## KNa2NiO2 [I4/mmm]
DFT (r2SCAN) results
CBM effective mass: 31.00 m₀

## AgO3Te [P2_1/c]
DFT (r2SCAN) results
CBM effective mass: 2.30 m₀